Calculated properties

Crystal  Case  Functional  Remark  p-orbital spin population in the atom's PAW sphere [electrons]
monoclinic hafnium(IV) oxide  O-Zr pair (Oᵢ–Zr_Hf), charge +1, spin 1/2, about C1 symmetry, nucleus: O with 3 Hf at 2.05 to 2.13 Å and 1 O at 2.29 Å, 2.29 Å from the atom with the most spin  HSE06  this charge is never the stable one  0.090